H-passivated Si(100)-2×1 with each dimer atom bonded to one H, reaction Si-H* + Hf(MeCp)2Me2 → Si-Hf(MeCp)2Me* + CH4 (Hf(MeCp)2Me2 = dimethylbis(methylcyclopentadienyl)hafnium), 1.18 nm² supercell | r2SCAN+rVV10 | Hf–Si bond length of the newly formed bond in the product: 2.80 Å